DFT results

Task: estimate the DFT-PBEsol result for trigonal Mg₂Pb₄Se₅Te (space group P3m1).
Answer: average volume per atom 34.2 A^3/atom

Q: What does DFT (r2SCAN) give for trigonal Cd₂Hg₂SSe₃ (space group P3m1)?
A: The average volume per atom is 28.3 A^3/atom.

Task: estimate the DFT-PBEsol result for Ba2Pt2RhAuB4 (space group C222).
Answer: average volume per atom 17.4 A^3/atom

Q: What does HSE06+D3(BJ) give for orthorhombic LuGaTe₃ (space group Cmc2₁)?
A: The average volume per atom is 31.2 A^3/atom.

Q: What does r2SCAN+SOC give for Sn5C (space group P-6m2)?
A: The average volume per atom is 28.5 A^3/atom.

Q: What does DFT-PBEsol give for hexagonal YTeF (space group P6₃mc)?
A: The average volume per atom is 23.4 A^3/atom.

Task: estimate the DFT (r2SCAN) result for monoclinic Mg₂TeS (space group Pm).
Answer: average volume per atom 27.7 A^3/atom

Q: What does r2SCAN+rVV10 give for MoOBr2I2 (space group C2/m) (+0.75% biaxial strain in the (001) plane)?
A: The average volume per atom is 28.1 A^3/atom.

Q: What does Hartree-Fock give for rhombohedral Cd₂Zn₃S₃Se₂ (space group R3m)?
A: The average volume per atom is 25.4 A^3/atom.

Task: estimate the DFT (r2SCAN) result for tetragonal LaEr₂Al (space group P4/mmm).
Answer: average volume per atom 28.7 A^3/atom

Q: What does PET-OMat-S (machine-learned potential) give for Hf2RuCu (space group Fm-3m)?
A: The average volume per atom is 17.1 A^3/atom.

Q: What does DFT (LDA) give for Pb2SSe (space group I41/amd) (at 3 GPa)?
A: The average volume per atom is 25.5 A^3/atom.

Q: What does r2SCAN+D3(BJ) give for monoclinic AlGaSe₂ (space group Cm)?
A: The average volume per atom is 25.0 A^3/atom.

Task: estimate the DFT (LDA) result for hexagonal TaSiC₂ (space group P6₃mc).
Answer: average volume per atom 11.9 A^3/atom

Task: estimate the rVV10 result for monoclinic GaSiTe₃ (space group C2/m).
Answer: average volume per atom 30.5 A^3/atom

Q: What does DFT-PBEsol give for orthorhombic BaReN₃ (space group Cmcm)?
A: The average volume per atom is 15.8 A^3/atom.